Calculated properties

compound, symmetry, case, functional, result
GaP, F-43m, "Ga PKA, bonded to 4 P, 144-atom cell at 0 K, kicked along [-1 -0.72 0.65], 11° from pointing at a bonded neighbour, on a line that passes 0.5 Å from the P atom 2.3 Å ahead, one trajectory after a recoil of 17.2 eV", r2SCAN molecular dynamics, time of the highest potential energy 126.0 fs; distance of the struck atom from its site (at the highest potential energy) 2.71 Å; closest Ga-Ga approach in the cell 2.26 Å; closest Ga-P approach in the cell 1.70 Å; closest P-P approach in the cell 1.88 Å
AlF3, -, "recoiling Al atom, α-AlF3 structure, bonded to 6 F, 176-atom cell at 0 K, kicked about 3° off [11-20], 38° from pointing at a bonded neighbour, on a line that passes 0.2 Å from the Al atom 4.8 Å ahead, one trajectory after a recoil of 61.6 eV", r2SCAN molecular dynamics, time of the highest potential energy 76.3 fs; distance of the struck atom from its site (at the highest potential energy) 2.84 Å; closest Al-Al approach in the cell 2.04 Å; closest Al-F approach in the cell 1.11 Å; closest F-F approach in the cell 1.45 Å